Calculated properties

[Stillinger-Weber (force field)] (010) CdHg4ZnSe6 surface (Cm, No. 8), 19.2 Å thick layer: surface energy = 0.54 J/m2
[PET-OMat-S (machine-learned potential)] YAlO3 (yttrium orthoaluminate) (R-3c, No. 167), (11-20) surface, 10.5 Å thick layer: surface energy = 1.21 J/m2
[DFT (r2SCAN)] (0001) hexagonal close-packed germanium surface, 10.0 Å thick layer: surface energy = 0.24 J/m2 [measured: Ge (Fd-3m): surface energy = 1.06 J/m² ({111} implied)]
[PET-OMAD-S (machine-learned potential)] TiNbN2 (I41/amd), (001) surface, 6.4 Å film: surface energy = 1.09 J/m2
[MEAM (force field)] MgAl5 (C2/m), (010) surface, 7.3 Å film: surface energy = 0.79 J/m2
[DFT (PBE)] (110) ZrTiN2 surface (P4/mmm, No. 123), 11.1 Å thick layer: surface energy = 1.19 J/m2
[SevenNet-l3i5+D3(BJ) (machine-learned potential)] (010) m-hafnium oxide surface, 5.2 Å thick layer (remark: doubtful: the cell's symmetry or starting geometry may have kept it from a lower structure): surface energy = 2.59 J/m2
[PBE+D3] (010) In3AsSb2 surface (Imm2, No. 44), 13.8 Å thick layer: surface energy = 0.50 J/m2
[vdW-DF-C09] (100) Pb5S4Se surface (I4/mmm, No. 139), 4.2 Å thick layer (remark: doubtful: it includes the strain energy of another functional's geometry): surface energy = 0.46 J/m2
[DFT (PBE)] CdSe (Fm-3m), (001) surface, 8.6 Å film: surface energy = 0.24 J/m2
[DFT (PBEsol)] TiNbSi2 (Immm), (100) surface, 3.6 Å film (remark: doubtful: it includes the strain energy of another functional's geometry): surface energy = 2.23 J/m2
[PET-OMat-S (machine-learned potential)] rock-salt InN (Fm-3m), (110) surface, 6.6 Å film: surface energy = 1.32 J/m2